## GaAs (F-43m) with S replacing 3.12% of the As atoms (6.9×10²⁰ cm⁻³), periodic array of neutral dopants, at the undoped r2SCAN lattice, no spin-orbit coupling
LAK on r²SCAN geometries results
remark: not checked against measurements; the sampled k-points may miss some valleys
Fermi level relative to the conduction band minimum: 0.641 eV

## (110)-oriented silicon terminated with one hydrogen per topmost surface atom, reaction aniline → NHPh* + H* (by N-H scission, opening one of the surface's Si-Si bonds), 1.25 nm² cell, gas at 10 Pa
transition-state theory on ωB97M-V//r²SCAN+rVV10 results
remark: r2SCAN+rVV10 missed its lab check on sticking probabilities
Arrhenius parameter E_a for the rate constant from the adsorbed state at 250 °C: 1.57 eV
log10(k/s⁻¹) from the adsorbed state at 250 °C: -3.7
log10 of the back-reaction rate constant in s⁻¹ at 250 °C: -0.3
log₁₀ of the forward reaction rate per surface site (s⁻¹) at 250 °C, back reaction ignored: -11.3

## (101)-oriented α-cristobalite SiO2 with 4.9 single surface silanol groups per square nanometer, etch step (*O)SiF3 + NH3(g) → *OH + SiF3(NH2)(g) (NH3 breaking the last Si-O back bond; once the site has reacted with 2 HF), 1.63 nm² cell
r²SCAN+rVV10 results
HOMO level of the slab before the etch step (E_vac = 0): -8.26 eV
LUMO level of the slab before the etch step (E_vac = 0): -1.62 eV
change in outward dipole moment per cell from the initial surface to the transition state: 0.46 e Å

## antipolar orthorhombic (Pbca) HfO2 with Te on 6.25% of the cation sites, stress-free, one quasi-random Hf30Te2O64 cell
r²SCAN+rVV10 results
remark: not checked against measurements
energy above the polar orthorhombic phase (Pca2_1): -7.2 meV per formula unit

## adsorbate-free Ir (111) facet, surface Ir atom (bonded to H and 9 Ir, and to C of the adsorbate; 0.1 Å above the adsorbate-free surface's top heavy atom) beside intact adsorbed (1,3-cyclohexadiene)(methylcyclopentadienyl)iridium, coverage 0.98 per nm²
RPBE ΔSCF on r²SCAN+rVV10 geometries results
remark: its lab check passed, but had no case like this; partly dissociated, with a bond stretched by over 18%
Fermi-referenced Ir 4f7/2 XPS binding energy calibrated to a single measured peak: 60.58 eV
Ir 4f7/2 BE shift from the substrate signal: -0.23 eV

## free-standing (010) slab of monoclinic (P21/c) ZrO2 with 6 cation layers, with 2 NH3 taken up on each face per 27 Å² cell
r²SCAN+rVV10 results
remark: not checked against measurements
mean cation–NH2 bond distance for 2-fold coordinated NH2 at the surface: 2.26 Å
Bader group charge averaged over surface NH2 species with 2-fold cation coordination: -0.61 e
mean NH3–cation bond distance for surface NH3 with 1 cation neighbour: 2.45 Å
net Bader charge averaged over surface NH3 units each bonded to 1 metal ion: 0.05 e
mean d(M–O_2c) at the surface: 2.03 Å
mean Bader charge q_B of μ_2-O at the surface: -1.28 e

## Cr–Cs pair (neutral atoms, isolated), lowest electronic state found, head-on collision, by centre-of-mass energy
scalar-relativistic Hartree-Fock results
remark: not checked against measurements
classical turning point at 1 eV: 2.762 Å
classical turning point at 3 eV: 2.264 Å
classical turning point at 10 eV: 1.830 Å
classical turning point at 30 eV: 1.488 Å
classical turning point at 100 eV: 1.150 Å
classical turning point at 300 eV: 0.881 Å

## a-GaZnO (Ga:Zn = 1:1), O atom (bonded to 2 Ga and 1 Zn at 1.84 to 1.95 Å) (the lower in coupling of 2 such), defect-free, quenched sample 2
r²SCAN results
remark: such values missed their lab check; a learned potential made the glass
¹⁷O quadrupolar coupling constant C_Q: 4.83 MHz
EFG tensor asymmetry: 0.69